Calculated properties

Crystal; Space group; Case; Theory; Remark; Result; experiment
ScAl5N6; R3; neutral N vacancy (site 1 of 4), 24-atom cell; rev-vdW-DF2; doubtful: the moment doesn't fit the electron count, so bands are partly filled on this k-mesh; "total magnetic moment per cell 0.872 Bohr magnetons; highest spin magnetic moment among all atomic sites 0.048 Bohr magnetons"; -
ThB12; Fm-3m, #225; (001) facet, 11.3 Å thick film; r²SCAN+SOC; doubtful: the average over energy may be far from the value at the Fermi level itself, and can even change the other way; average DOS within approximately ±0.2 eV of the Fermi level 0.271 states/eV per atom; -
IrNiSi2; Pmc21; (010) surface, 12.0 Å film; SevenNet-0 (machine-learned potential); -; γ_surf 2.38 J m-2; -
Ba2HfZrO6; P4/mmm, #123; -; MACE-MPA-0 (machine-learned potential); -; mean atomic volume 15.1 A^3/atom; -
CaGe2; P63mc; (11-20) surface, 6.0 Å film; PET-MAD-S 1.6 (machine-learned potential); -; γ_surf 0.89 J m-2; -
MgGeN2; P3m1; (11-20) surface, 4.8 Å film; PBE+D3; doubtful: it includes the strain energy of another functional's geometry; γ_surf 1.59 J m-2; -
TaWS3Se; C2/m, #12; -; r²SCAN+rVV10; -; mean atomic volume 19.5 A^3/atom; -
zinc-blende CdTe; -; (110) facet, 11.5 Å thick film; PBE0@PBE; -; electron affinity 3.32 eV; CdTe (F-43m): electron affinity 4.28 eV (p-type)
Cd2SSe; R3m, #160; P_{S}, 1 of 7 replaced; AM05; doubtful: the moment doesn't fit the electron count, so bands are partly filled on this k-mesh; "total magnetic moment per cell 0.762 Bohr magnetons; highest spin magnetic moment among all atomic sites 0.101 Bohr magnetons"; -
TaWTe4; P-6m2; -; PBE; -; average DOS within approximately ±0.4 eV of the Fermi level 0.441 states/eV per atom; -
Sn2STe; R-3m; Bi substituting for Sn, 1 in 14; PBE; doubtful: it includes the strain energy of another functional's geometry; energy of substitution 0.73 eV; -
Ga2Al2PNSb2; P2; -; r2SCAN; -; "polycrystalline transverse sound velocity 2.725 km s⁻¹; Debye temperature from elastic constants 327.2 K"; -